{"formula": "isolated neutral Cu–Ru diatomic system", "case": "collision treated classically, repulsive wall only, lowest state found, as a function of relative translational energy", "xc": "scalar-relativistic CCSD(T)", "remark": "not checked against measurements; less sure, as one determinant describes the pair poorly", "transport cross section at 100 eV [Å²]": 3.92, "transport cross section at 300 eV [Å²]": 2.49, "transport cross section at 1000 eV [Å²]": 1.40, "transport cross section at 3000 eV [Å²]": 0.765}
{"formula": "isolated neutral B–Ga diatomic system", "case": "collision treated classically, repulsive wall only, lowest state found, as a function of relative translational energy", "xc": "scalar-relativistic MP2", "remark": "not checked against measurements", "transport cross section at 100 eV [Å²]": 2.01, "transport cross section at 300 eV [Å²]": 1.08, "transport cross section at 1000 eV [Å²]": 0.486, "transport cross section at 3000 eV [Å²]": 0.193}
{"formula": "isolated neutral He–Cs diatomic system", "case": "collision treated classically, repulsive wall only, lowest state found, as a function of relative translational energy", "xc": "scalar-relativistic Hartree-Fock", "remark": "not checked against measurements", "transport cross section at 100 eV [Å²]": 2.10, "transport cross section at 300 eV [Å²]": 1.02, "transport cross section at 1000 eV [Å²]": 0.395, "transport cross section at 3000 eV [Å²]": 0.146}
{"formula": "an isolated pair of neutral Rh and Cs atoms", "case": "lowest electronic state found, classical scattering by the repulsive part of the potential, by centre-of-mass energy", "xc": "scalar-relativistic ωB97M-V", "remark": "not checked against measurements", "transport cross section at 100 eV [Å²]": 5.27, "transport cross section at 300 eV [Å²]": 3.52, "transport cross section at 1000 eV [Å²]": 2.01, "transport cross section at 3000 eV [Å²]": 1.09}